Calculated properties

Q: What does r2SCAN+U give for ZnNi4O5 (space group C2/m)?
A: The % change in a per 1% change in cell volume is 0.33, the percent change in lattice parameter b per 1% change in volume is 0.33 and the Δc/c0 in percent at a ΔV/V0 of 1% is 0.34.

Task: estimate the DFT-r2SCAN result for Ba3Si4P6 (space group P21/m) (at 600 K).
Answer: lattice contribution to the thermal conductivity along a within one grain of size 100 nm 0.83 W m⁻¹ K⁻¹, intragrain lattice thermal conductivity along b for a grain size of 100 nm 0.53 W m⁻¹ K⁻¹ and grain-interior phonon thermal conductivity parallel to c at 100 nm grain size 0.44 W m⁻¹ K⁻¹

Task: estimate the PBEsol + SOC result for Y2Pt2In (space group P4/mbm).
Answer: Eliashberg coupling constant λ 0.62, partial λ of the lowest three phonon branches relative to λ_tot 19 %, superconducting critical temperature Tc 1.8 K, superconducting critical temperature Tc (anisotropic calculation) 2.0 K, critical temperature Tc estimated with McMillan's equation 2.0 K and superconducting transition temperature from the Allen–Dynes formula 2.1 K

Q: What does DFT-r2SCAN give for Sc2O2Se (space group P6_3/mmc)?
A: The V/N is 14.3 Å^3/atom.